Simulation summary

We ran MN12-L on Cu2HgSbS4 (I-42m) and found that its reflectance at 589 nm is 31.92 %, its refractive index at 589 nm is 3.187, its extinction coefficient at 589 nm is 1.092, its refractive index at 193 nm is 2.050 and its extinction coefficient at 193 nm is 1.794.

We ran LAK on orthorhombic NiGe (Pnma) and found that its reflectance at 589 nm is 54.91 %, its refractive index at 589 nm is 3.285, its extinction coefficient at 589 nm is 3.283, its refractive index at 193 nm is 1.176 and its extinction coefficient at 193 nm is 2.445.

We ran PBEsol on Ni2ZnHgGa2 (P-4m2) (2 + 2 superlattice) and found that its reflectance at 589 nm is 40.10 %, its refractive index at 589 nm is 2.611, its extinction coefficient at 589 nm is 2.097, its refractive index at 193 nm is 0.964 and its extinction coefficient at 193 nm is 2.000.

We ran PBEsol on GaCoMn2 (F-43m) (remark: doubtful) and found that its reflectance at 589 nm is 61.90 % and its refractive index at 193 nm is 1.761.

We ran LAK on BiLuYO2 (Cmmm) (1/1 superlattice) (remark: doubtful) and found that its reflectance at 589 nm is 9.408 %, its refractive index at 589 nm is 1.876 and its extinction coefficient at 589 nm is 0.107.

When NiPtPdTa (P4/nmm) (1/1 superlattice) is calculated with BEEF-vdW, the reflectance at 589 nm is 58.05 %, the refractive index at 589 nm is 4.936, the extinction coefficient at 589 nm is 3.439, the refractive index at 193 nm is 1.255 and the extinction coefficient at 193 nm is 2.269.

We ran PBEsol on HgCu2SbSe4 (I-42m) and found that its reflectance at 589 nm is 38.87 %, its refractive index at 589 nm is 3.207, its extinction coefficient at 589 nm is 1.812, its refractive index at 193 nm is 1.553 and its extinction coefficient at 193 nm is 1.837.

When α-PbO2-type SnO2 (Pbcn) is calculated with HSE06+BSE, the reflectance at 589 nm is 13.55 % and the refractive index at 589 nm is 2.165. In experiments on SnO2 (tetragonal, P42/mnm), the refractive index is 1.997 (293 K).